Calculated properties

Q: What does ωB97M-V/SMD//B3LYP-D4 give for the third transition state in the aqueous cleavage of the Si-N bond of Si(NH2)3-NH2 (a cluster model of silicon nitride) by water (helped by ethylenediamine) (3 further explicit waters, etchant at 1 mol/L, associative path; at this point: Si-N breaks)?
A: The WBI(Si–N_leaving) is 0.20, the net atomic charge of the silicon centre from intrinsic atomic orbitals is 1.74 e and the IAO charge on the leaving N is -0.81 e.

Q: What does ωB97M-V/SMD//B3LYP-D4 give for the second intermediate species in Si–N bond rupture via HF attack on Si(NH$_2$)$_2$F-NHSiH$_3$ (a molecular model of silicon nitride) in water (4 further explicit waters, etchant at 1 mol/L, associative path; at this point: adduct)?
A: The WBI(Si–N_leaving) is 0.67, the net atomic charge of the silicon centre from intrinsic atomic orbitals is 1.81 e, the IAO charge on the leaving N is -1.19 e and the WBI(Si–O, new bond) is 0.35.